| Compound | Symmetry | Functional | Remark | Result |
|---|---|---|---|---|
| Hf5Se4 | I4/m | GGA-PBEsol | doubtful | D(E) averaged from about 0.2 eV below to about 0.2 eV above E_F 0.424 states/eV per atom |
| Cd6HgS3Te4 | R3m | Stillinger-Weber (force field) | - | elastic stiffness c44 22.43 GPa; Poisson's ratio (Hill) 0.288; isotropic aggregate V_P 3.663 km s⁻¹; transverse wave speed c_T in a polycrystalline solid 2.000 km s⁻¹; Debye temperature from elastic wave velocities 214.3 K |
| In2Se5 | Cc | MACE-MPA-0+D3(BJ) (machine-learned potential) | - | E_form -0.4 eV per atom |
| MgTaAu6 | P4/mmm | HISS | - | bulk modulus B_0 144 GPa |
| RhPtAgAl | F-43m | r²SCAN | - | density ρ 11.91 g/cm³; average nearest-neighbor distance 2.696 Å; a-axis lattice constant 6.227 Å; average of the 8 shortest interatomic distances from the Rh site 2.696 Å |
| Cr4Zn2CN | P-3m1 | HSE | - | D(E) averaged from about 0.2 eV below to about 0.2 eV above E_F 0.438 states/eV per atom |
| Au3Zn8 | C2/m | HISS | - | D(E) averaged from about 0.4 eV below to about 0.4 eV above E_F 0.163 states/eV per atom |
| SbSe2 | R-3m | HSE12s | - | D(E) averaged from about 0.2 eV below to about 0.2 eV above E_F 0.567 states/eV per atom |